Computed values

HSE06 hybrid DFT predicts that BiGaSb2O8 (C2/c) has a calculated bandgap of 3.7 eV.
r2SCAN meta-GGA gives CrRe2Ti (No. 225) a mean interband contribution to Im ε between 800 and 2500 nm of 89.3, an average C_abs/V of a small sphere in water (λ = 700–1350 nm) of 3.3 μm² per μm³ and an average C_abs/V of a small sphere in water (λ = 400–700 nm) of 10.0 μm² per μm³.
r2SCAN meta-GGA predicts that HfTaCP (Pm) has a volume per atom of 14 Å^3/atom.
HSE06 hybrid DFT gives Mg2SnGeN4 (I-4) (temperature: 300) a κ_L along the highest-κ_L direction (BTE, HSE06, 300 K) of 51.72 W/mK, an orientation-averaged phonon thermal conductivity at room temperature excluding phonon-isotope scattering (BTE with the HSE06 hybrid functional) of 53.50 W/mK, a fraction of the scattering of heat-carrying phonons arising from four-phonon (4ph) processes in an HSE06 Boltzmann transport calculation at room temperature of 1.7 %, a phonon mean-free-path at a normalised accumulated thermal conductivity of 0.5 at room temperature (Peierls–Boltzmann equation, HSE06) of 303.2 nm, a BTE-calculated a-axis lattice thermal conductivity κ_L at room temperature at the HSE06 level of 47.27 W/mK and a BTE-calculated LTC along the b axis at room temperature using HSE06 of 47.27 W/mK.
r2SCAN+U predicts that montroydite (HgO) has a ΔE_f of -0.5 eV/atom. In experiments on it, the formation enthalpy is -21.71 kcal/mol (montroydite, red form).
HSE06 hybrid DFT predicts that AsGaGe2Si4 (No. 160) (temperature: 300) has a κ_L along the highest-κ_L direction (BTE, HSE06, 300 K) of 60.58 W/mK, an orientation-averaged phonon thermal conductivity at room temperature excluding phonon-isotope scattering (BTE with the HSE06 hybrid functional) of 60.46 W/mK, a fraction of the scattering of heat-carrying phonons arising from four-phonon (4ph) processes in an HSE06 Boltzmann transport calculation at room temperature of 9.2 %, a phonon mean-free-path at a normalised accumulated thermal conductivity of 0.5 at room temperature (Peierls–Boltzmann equation, HSE06) of 257.2 nm, a BTE-calculated a-axis lattice thermal conductivity κ_L at room temperature at the HSE06 level of 60.58 W/mK and a BTE-calculated LTC along the b axis at room temperature using HSE06 of 60.58 W/mK.
revTPSS predicts that Mo6TiV2 (No. 162) has a calculated bandgap of 0.0 eV.
r2SCAN meta-GGA gives N4ScTi3 (No. 221) a volume per atom of 10 Å^3/atom.
r2SCAN meta-GGA gives Zr5Ga3 (P63/mcm) a shear modulus G of 72 GPa and a Young's modulus E of 179 GPa.
r2SCAN meta-GGA gives Ba2NiO4 (No. 139) a 633 nm reflectivity contrast between light polarizations of 21 points, a mean interband contribution to Im ε between 800 and 2500 nm of 7.6, an average C_abs/V of a small sphere in water (λ = 700–1350 nm) of 15.1 μm² per μm³ and an average C_abs/V of a small sphere in water (λ = 400–700 nm) of 23.1 μm² per μm³.
r2SCAN meta-GGA gives a (10-12)-oriented B3Ir2 surface (No. 194) (remark: perhaps lowered by a distortion) a specific surface energy of 1.7 J m-2.
r2SCAN meta-GGA predicts that a (1 0 0)-oriented Ca3Ga2O12Si3 garnet surface (remark: may be polar) has a specific surface energy of 1.7 J m-2.
r2SCAN, with independent particles predicts that Hf2PtRh (No. 63) has a 193 nm k value of the film of 2.49, a film n at 193 nm of 1.77 and an absorber thickness for OD = 3 at λ = 193 nm of 43 nm.
r2SCAN meta-GGA predicts that NaBa4Ga2B8O18Br3 (P42nm) has a clamped-ion permittivity ε_∞ computed with the r2SCAN functional of 2.96.
r2SCAN+rVV10 predicts that STe8 (No. 5) has a ΔE_f of 0.0 eV/atom.
r2SCAN meta-GGA predicts that GeScTe3 (No. 148) has a theoretical density of 5.10 g/cc, a signed distance to the hull of all other phases (positive above) of -33 meV/atom and a cohesive energy of the solid of 3.73 eV/atom.